First-principles data

[HSE06 on r2SCAN+rVV10 geometries] freestanding Hf0.5Zr0.5O2 membrane with (001) faces and 6 cation layers, derived from the tetragonal P42/nmc polymorph, Miller indices referred to a 3.6 × 3.6 × 5.2 Å cell, alternating Hf and Zr planes, under +1.5% biaxial strain, clean surfaces (remark: not checked against measurements): energy of the equally strained crystal that it was cut from relative to the bulk monoclinic (P21/c) phase without strain = 156.0 meV per cation